We ran r²SCAN+rVV10 on a single Ru adatom on Cu(111) with Mo in a quarter of its top layer (remark: not checked against measurements; the adatom is metastable, as it's lower once it enters or rearranges the surface; it may sink or react before it hops; the program warned about an electronic state; the added element's arrangement is assumed) and found that its ΔE_hop, easy direction is 0.535 eV.
We ran GGA-PBEsol on a single Mo adatom on one layer of pseudomorphic Ag on Ru(0001) (remark: not checked against measurements; the added element's arrangement is assumed) and found that its ΔE_hop, easy direction is 0.026 eV.
We ran r²SCAN+rVV10 on an adsorbed Ir monomer on compressively strained W(110) (1.5%, biaxial) (remark: not checked against measurements) and found that its ΔE_hop, easy direction is 0.960 eV.
We ran GGA-PBEsol on a single Ir adatom on Mo(110) under 1.5% of biaxial compression (remark: not checked against measurements) and found that its ΔE_hop, easy direction is 0.830 eV.